DFT results

* BaSr2GeBr2 (P-3m1, trigonal): r2SCAN+rVV10 density ρ 4.73 g/cm^3, formation energy with respect to competing phases 129 meV/atom, cohesive energy (E_coh) 3.67 eV atom⁻¹
* KThSe4 (Pmmm): r2SCAN+rVV10 lowest of the three principal plasma energies 0.22 eV, flat-surface solar absorptance 59 %, localized surface plasmon resonance quality factor −ε1/ε2 at 633 nm 0.07, optical reflectance for 633 nm light 41 %
* W2CoB2 (Immm, orthorhombic): r2SCAN formation energy -0.42 eV atom⁻¹
* TlPd2Se3 (P-3m1, trigonal): HSE06 calculated band-gap energy 0.10 eV
* ZnIn2S4 (R3m, rhombohedral): r2SCAN+rVV10 calculated band-gap energy 0.55 eV; vs experimental value: ZnIn2S4 (phase not stated): band gap 2.6 eV (single crystal, photoelectric measurements)
* K2AgFeF6 (Fm-3m, cubic): r2SCAN+U average volume per atom 15.8 A^3/atom
* Tl2Te3 (Pnma, orthorhombic): r2SCAN density ρ 7.33 g/cm^3, cohesive energy (E_coh) 2.41 eV atom⁻¹; vs experimental value: Tl2Te3 (monoclinic, Cc): density 7.988 g/cm³ (X-ray density, X-ray diffraction)
* BaAg2S2 (P-3m1): r2SCAN static dielectric constant ε0 15.0